First-principles data

Task: estimate the optB88-vdW//r2SCAN+rVV10 result for tricarbonyl(trimethylenemethane)ruthenium adsorbed on a full inhibitor layer of hexanethiol (bound by HexSH → C6H13S* + ½ H2; 6.1 per nm²), less one molecule per cell, on bare Cu(111) (1.48 nm² cell) (remark: not checked against measurements).
Answer: molecular adsorption energy (negative if bound) -0.75 eV

Q: What does r2SCAN+rVV10//rev-vdW-DF2 give for the reaction 2 [Al(CH3)2Cl]2(g) + NiCl2(g) → NiAl(s) + 3 Al(CH3)Cl2(g) + 5 CH3(g) (remark: this method missed its lab check, putting depositions too far uphill)?
A: The reaction energy (electronic) is 6.65 eV, the reaction free energy ΔG(T = 200 °C, pi = 1 bar for each gas) is 2.57 eV, the reaction free energy ΔG(T = 300 °C, pi = 1 bar for each gas) is 1.85 eV and the reaction free energy ΔG(T = 400 °C, pi = 1 bar for each gas) is 1.12 eV.